Computed values

formula & system & method & remark & result \\
\hline
α-cristobalite SiO2(101) with 4.9 single silanols per nm² & band of the O-H stretch of OH bonded to Si (2 modes per cell) at the reacting site before the step O-H* + GaMe3 → O-GaMe2* + CH4, 1.6 nm² cell & rev-vdW-DF2 & such values missed their lab check in r2SCAN+rVV10 & harmonic vibrational frequency (intensity-weighted average) 3622 1/cm \\
otherwise hydrogen-covered silicon (110) face & band of the Ge-H stretch of GeH bonded to three Si (one mode per cell) at the reacting site before the step Cl* + H* → HCl(g) (at two bonded surface atoms (Si-Cl and Ge-H)), cell area 1.3 nm² & r2SCAN+rVV10 & - & harmonic vibrational wavenumber ν̃ 2069 1/cm; fundamental frequency in the Morse oscillator model 1989 1/cm; harmonic vibrational frequency upon H-to-D isotopic substitution 1472 1/cm \\